Simulation summary

Task: estimate the GGA-PBEsol result for randomly placed Al atoms on Ti sites in Al3Ti (space group I4/mmm) (D022 structure, 6.2 per 100 lattice sites, or 25% of the Ti sites).
Answer: typical distance from Ti to the nearest Ti 3.83 Å, typical distance from Ti to the nearest Al 2.71 Å and typical distance from Al to the nearest Al 2.72 Å

Q: What does r2SCAN meta-GGA give for one N atom replacing one O atom in amorphous In-Ga-Zn oxide (In:Ga:Zn atomic ratio 5:1:3) (at an O site originally bonded to Zn at 1.90 Å, Zn at 2.10 Å, In at 2.11 Å, In at 2.15 Å) (remark: a learned potential made the glass; not checked against measurements, and a related check on crystals missed; one site in one model)?
A: The transition level above valence band (+1/-1) is 0.61 eV.

Task: estimate the rev-vdW-DF2 result for an ordered monolayer of the sulfonic acid C4H10O3S (R-SO3H → RSO3* + ½ H2, R = butyl) on clean Co(0001) single-crystal surface (3.17 molecules per nm², 1 per cell) (remark: not checked against measurements; uncertain by about 0.2 μB).
Answer: change in the ferromagnetic slab's spin moment on coating 0.0 μB per molecule

Task: estimate the ωB97M-V//ωB97X-D3(BJ) result for the gas-phase dissociative ionization e⁻ + Si(NH2)(OMe) → Si(NH2)⁺ + OCH3 + 2 e⁻ (remark: not checked against measurements).
Answer: thermochemical threshold energy at 0 K 11.25 eV

Q: What does r2SCAN meta-GGA give for an O atom (bonded to 2 In and 1 Ga; 3.04 Å from the defect) at interstitial H (charge +1; as a hydroxyl; nearest metals In at 2.5 Å, In at 2.6 Å, In at 2.8 Å, In at 2.9 Å and In at 2.9 Å) in a-InGaZnO (In:Ga:Zn = 10:1:1) (remark: such values missed their lab check; a learned potential made the glass; the structure isn't a minimum in HSE06; includes a lasting rearrangement of the glass)?
A: The quadrupole coupling C_Q of ¹⁷O is 3.69 MHz and the field-gradient asymmetry η is 0.57.

Task: estimate the r2SCAN+rVV10 result for HfCl4 adsorbed on (101)-oriented α-cristobalite SiO2 with single ≡Si–OH groups at a surface concentration of 4.9 nm⁻² (1.63 nm² cell).
Answer: shortest distance from the molecule's Hf to the surface's O 2.27 Å, shortest distance from the molecule's Cl to the surface's H 2.17 Å, elongation of the molecule's most stretched Hf-Cl bond on adsorption 5 % and net Bader charge of the adsorbed molecule -0.02 e

Task: estimate the LAK on r2SCAN geometries result for an O atom (bonded to 2 In and 1 Ga; 3.13 Å from the defect) at an O vacancy holding two H (charge 0; as two H on metals; the missing O was bonded to 1 In, 1 Ga and 1 Zn; nearest metals Ga at 1.8 Å, Zn at 2.2 Å, In at 2.3 Å, Zn at 2.8 Å and Ga at 3.6 Å) in amorphous InGaZnO4 (remark: such values missed their lab check; a learned potential made the glass; includes a lasting rearrangement of the glass).
Answer: quadrupole coupling C_Q of ¹⁷O 6.04 MHz

Task: estimate the B2GP-PLYP-D3(BJ)//ωB97X-D3(BJ) result for gaseous Ru(PhEt)(cod) (name: (1,5-cyclooctadiene)(ethylbenzene)ruthenium) (remark: not checked against measurements; the ion is at best metastable).
Answer: anion vertical detachment energy 0.17 eV

Task: estimate the CCSD(T)//ωB97X-D3(BJ) result for the gas-phase dissociative electron attachment e⁻ + SnMe → Sn + CH3⁻ (remark: not checked against measurements; an atom's spin-orbit lowering may be too small).
Answer: thermochemical threshold energy at 0 K 2.16 eV

Task: estimate the r2SCAN meta-GGA result for an O atom (bonded to 2 In and 1 Ga; 3.05 Å from the defect) at an O vacancy (charge 0; the missing O was bonded to 3 In; nearest metals In at 1.3 Å, In at 2.2 Å, In at 3.0 Å, Zn at 3.3 Å and In at 3.3 Å) in amorphous In-Ga-Zn oxide (In:Ga:Zn = 5:1:6) (remark: such values missed their lab check; a learned potential made the glass; includes a lasting rearrangement of the glass).
Answer: quadrupole coupling C_Q of ¹⁷O 6.00 MHz and field-gradient asymmetry η 0.09

Q: What does rev-vdW-DF2//r2SCAN+rVV10 give for bis(acetylacetonato)dioxomolybdenum adsorbed on a full inhibitor layer of acetylacetone (enol) (bound by Hacac → C5H7O2* + ½ H2; 3.3 per nm²) on clean (110) facet of Mo (1.54 nm² cell) (remark: not checked against measurements)?
A: The molecular adsorption energy (negative if bound) is -0.77 eV.

Task: estimate the r2SCAN meta-GGA result for rhombohedral Al2O3 (space group R-3c, No. 167) (corundum-type structure, in uniaxial strain normal to (11-20), lateral lattice held) (remark: not checked against measurements; in r2SCAN an instability sets in before the peak).
Answer: ideal strength in uniaxial strain (first peak of the true stress) 42.7 GPa, engineering tensile strain at the peak stress 15 % and ratio of the ideal strength to the longitudinal modulus 0.084

Q: What does ωB97M-V//r2SCAN+rVV10 give for HfCl4 on unpassivated Si(111) (2×2) with adatoms and rest atoms (coverage 0.65 per nm², reacted: split into HfCl3 (on Si) and Cl (on Si), 1 Hf-Cl bond opened) (remark: the same calculation in r2SCAN+rVV10 missed its lab check; other products may be lower)?
A: The reactive adsorption energy from the gas (negative if exothermic) is -1.85 eV.

Task: estimate the PBEsol ΔSCF on r2SCAN+rVV10 geometries result for a C atom (bonded to H and 2 C, and to W of the surface; C-C 1.43 to 1.46 Å, C-surface W 2.52 Å; one of 3 alike) of intact adsorbed benzene on uncovered (110) face of tungsten (coverage 0.88 per nm²) (remark: its lab check passed, but had no case like this).
Answer: core-level C 1s binding energy (from the Fermi level, calibrated to one measured line) 284.62 eV

Q: What does r2SCAN-D4/SMD//B3LYP-D4 give for the aqueous oxidation of the Si-Si bond of SiH(SiH3)2-SiH3 (a cluster model of silicon) by H2O2 with HF (3 further explicit waters, etchant at 1 mol/L, its parts already together, multistep oxidation) (remark: this method missed its lab check; the change with temperature is unreliable)?
A: The log10 of the Eyring rate per bond in s⁻¹ (80 °C, 1 mol/L of preassociated etchant) is -2.7.

Task: estimate the rev-vdW-DF2 result for breakdown of CNH already adsorbed on ruthenium (10-11) into NH* and adsorbed C (remark: not checked against measurements).
Answer: reaction energy (each species adsorbed separately) -1.18 eV